formula & space group & method & remark & highest optical phonon frequency at Γ [cm⁻¹] \\
\hline
In₅PAsSb₃ & Imm2, #44 & PET-OMAD-S (machine-learned potential) & without LO-TO splitting & 276 \\